Simulation summary

pristine NiAl(110), surface Al atom (bonded to 6 Ni and 2 Al, and to N of the adsorbate; 0.2 Å above the adsorbate-free surface's top heavy atom) beside intact adsorbed tBuNH2, at a coverage of 1.08/nm² | RPBE ΔSCF on r²SCAN+rVV10 geometries (remark: its lab check passed, but had no case like this) | core-level Al 2p3/2 binding-energy shift (relative to the substrate's own line): 0.36 eV
bare RuAl(110), surface Al atom (bonded to 6 Ru and 3 Al, and to S of the adsorbate; level with the adsorbate-free surface's top heavy atom) beside adsorbed atomic S, coverage 1.00 per nm² | r²SCAN ΔSCF on r²SCAN+rVV10 geometries (remark: its lab check passed, but had no case like this) | core-level Al 2p3/2 binding-energy shift (relative to the substrate's own line): 0.57 eV | initial-state part of the Al 2p3/2 shift (relative to the substrate's own line): 0.70 eV | final-state (screening) part of the Al 2p3/2 shift (relative to the substrate's own line): -0.13 eV
clean α-Al2O3(0001), surface Al atom (bonded to 6 O; 0.7 Å below the adsorbate-free surface's top heavy atom) beside reacted Cl2 (split into Cl (on O) and Cl (on Al)), at a coverage of 0.73/nm² | PBEsol ΔSCF on r²SCAN+rVV10 geometries (remark: its lab check passed, but had no case like this; other products may be lower) | core-level Al 2p3/2 binding-energy shift (relative to the substrate's own line): 0.07 eV
α-quartz SiO2(0001) with a geminal silanol surface concentration of 9.7 × 10¹⁴ cm⁻², Al atom (bonded to 2 C and Cl, and to O of the surface) of intact adsorbed AlMe2Cl, at a coverage of 0.70/nm² | PBEsol ΔSCF on r²SCAN+rVV10 geometries (remark: not checked against measurements) | core-level Al 2p3/2 binding-energy shift (relative to Al bonded to 2 C and Cl in gaseous AlMe2Cl): -1.61 eV
silicon (100) surface in the 2×1 reconstruction with one hydrogen atom bonded to each dimer atom, Al atom (in C4H10Al; bonded to 2 C, and to Si of the surface) of the adsorbed product of the step Si-H* + AlEt3 → Si-AlEt2* + C2H6, at a coverage of 0.85/nm² | PBEsol ΔSCF on r²SCAN+rVV10 geometries (remark: not checked against measurements; the product may have lower forms) | core-level Al 2p3/2 binding-energy shift (relative to Al bonded to 3 C in gaseous AlEt3): -1.06 eV
bare Ru(0001), Al atom (bonded to 3 Cl, and to 3 Ru of the surface) of intact adsorbed AlCl3, coverage 0.99 per nm² | PBEsol ΔSCF on r²SCAN+rVV10 geometries (remark: not checked against measurements; at best metastable, as a reacted form is lower) | core-level Al 2p3/2 binding-energy shift (relative to Al bonded to 3 Cl in gaseous AlCl3, after adding the adsorbate-free surface's work function): -3.80 eV
pristine AlN(10-10), surface Al atom (bonded to 3 N, and to C of the adsorbate; 0.2 Å above the adsorbate-free surface's top heavy atom) beside reacted AlMe2Cl (split into CH3AlCl (on Al and N) and CH3 (on Al)), at a coverage of 1.08/nm² | HSE06 ΔSCF on r²SCAN+rVV10 geometries (remark: its lab check passed, but had no case like this; other products may be lower) | core-level Al 2p3/2 binding-energy shift (relative to the substrate's own line): 0.08 eV
am-InGaZnO4 with a surface OH concentration of 6.9 per nm², Al atom (in AlClHO; bonded to O and Cl, and to 2 O of the surface) of the adsorbed product of the step O-AlMeCl* + H2O → O-AlCl(OH)* + CH4 (earlier: AlMe2Cl monomer binds at O-H and loses Me as CH4), at a coverage of 0.86/nm² | HSE06 ΔSCF on r²SCAN+rVV10 geometries (remark: not checked against measurements; one small patch, and a learned potential made the glass; the surface is metastable, as it has a lower form; the product may have lower forms) | core-level Al 2p3/2 binding-energy shift (relative to Al bonded to 2 C and Cl in gaseous AlMe2Cl): -1.19 eV